Calculated properties

Li8Rh4Al3Ga (P-43m)
functional: DFT-PBEsol
average volume per atom: 13 Å³ per atom

ordered Mg0.5Zn0.5S0.25Se0.75 (Cm)
functional: DFT-PBEsol
average volume per atom: 23 Å³ per atom

intermetallic Mn2Co5RhAl8 (I4/mmm)
functional: MACE-MPA-0 (machine-learned potential)
average volume per atom: 12 Å³ per atom

barium lanthanum oxide Ba3La4O9 (R3)
functional: DFT-HSE06
average volume per atom: 20 Å³ per atom

Rh4CuAg4 (Imm2)
functional: DFT-r2SCAN
average volume per atom: 15 Å³ per atom

RuAsSe (P21)
functional: DFT-r2SCAN
average volume per atom: 18 Å³ per atom

Sc4CP2 (Pbam)
functional: DFT-PBEsol
average volume per atom: 17 Å³ per atom

titanium vanadium molybdenum carbide Ti3VMoC5 (Cm)
functional: PET-OMAD-S (machine-learned potential)
average volume per atom: 10 Å³ per atom

PtCu5Zn6 (Immm)
functional: MACE-MPA-0 (machine-learned potential)
average volume per atom: 13 Å³ per atom

calcium copper antimonide CaCu4Sb2 (P4_2/mnm)
functional: PET-OMat-S (machine-learned potential)
average volume per atom: 18 Å³ per atom

La2Ni2GeP (Amm2)
functional: SevenNet-0 (machine-learned potential)
average volume per atom: 20 Å³ per atom

indium antimonide InSb2 (P6/mmm)
functional: r2SCAN+rVV10
average volume per atom: 28 Å³ per atom

intermetallic ScHfZrAl3 (Imm2)
functional: DFT-r2SCAN
average volume per atom: 19 Å³ per atom

intermetallic YNi2Zn4 (I4/mmm)
functional: r2SCAN+rVV10
average volume per atom: 14 Å³ per atom

Ca2Zn2SiGe (P-6m2)
functional: PET-OMAD-S (machine-learned potential)
average volume per atom: 21 Å³ per atom

ordered Sn0.5Ge0.5SSe (C2/m)
functional: rev-vdW-DF2
average volume per atom: 23 Å³ per atom

intermetallic Y4Ru3Ni (I4/mmm)
functional: PET-OMat-S (machine-learned potential)
average volume per atom: 20 Å³ per atom

lanthanum nickel silicide La3NiSi3 (Imm2)
functional: DFT-r2SCAN
average volume per atom: 24 Å³ per atom

intermetallic Ir8AgPtCu2 (Imm2)
functional: DFT-r2SCAN
average volume per atom: 14 Å³ per atom

intermetallic Sc4RhPd2Ga (R-3m)
functional: MACE-MPA-0 (machine-learned potential)
average volume per atom: 18 Å³ per atom

Ta5VPt2 (P-4m2)
functional: MACE-MPA-0 (machine-learned potential)
average volume per atom: 17 Å³ per atom

intermetallic Mn2Fe3Ni2 (C2/m)
functional: DFT-PBEsol
remark: not the ground state; doubtful
average volume per atom: 10 Å³ per atom

La3Pt2AuIn3 (P-62m)
functional: PET-OMat-S (machine-learned potential)
average volume per atom: 25 Å³ per atom

Ti2InGa (P4/mmm)
functional: DFT-PBEsol
average volume per atom: 17 Å³ per atom

intermetallic HfZr2Ti3Sn3 (Amm2)
functional: MS-B86bl
average volume per atom: 21 Å³ per atom

intermetallic Fe4CoGa (Cm)
functional: DFT-PBEsol
average volume per atom: 11 Å³ per atom

intermetallic LaIn3Bi2 (C2/c)
functional: PET-OMat-S (machine-learned potential)
average volume per atom: 30 Å³ per atom

BaNiRuGe2 (I-4m2)
functional: SevenNet-l3i5 (machine-learned potential)
remark: doubtful: it relaxed to a cell whose proportions differ from the given one's by over 8%
average volume per atom: 21 Å³ per atom

HgZn2S3 (Imm2)
functional: DFT-HSE06
average volume per atom: 22 Å³ per atom

Zn2CdSTe2 (Imm2)
functional: DFT-PBEsol
average volume per atom: 27 Å³ per atom

Bi4S3OTe2 (C222)
functional: DFT-PBEsol
average volume per atom: 25 Å³ per atom

Mg2PdIn (P4/mmm)
functional: PET-OMAD-S (machine-learned potential)
average volume per atom: 18 Å³ per atom